With DFT (PBEsol), we obtain for orthorhombic ordered Mg0.2Cd0.4Hg0.4Te(0 1 0) (space group Imm2, No. 44) (6.9 Å slab) an ionization potential (IP) of 5.1 eV.